According to optB88-vdW, a neutral vacancy on the O sublattice (4-fold site) in ordered Zr0.75Ti0.25O2 [No. 121] (24-atom cell, chemical potentials of the pure elements) (remark: doubtful: it includes the strain energy of another functional's geometry) has an E_form of 5.98 eV. At the DFT-PBE level, a neutral vacancy on the Ga sublattice (site 1 of 2) in ordered Ga0.5Al0.5N [No. 156] (32-atom cell, chemical potentials of the pure elements) (remark: doubtful: it includes the strain energy of another functional's geometry) shows an E_form of 7.27 eV.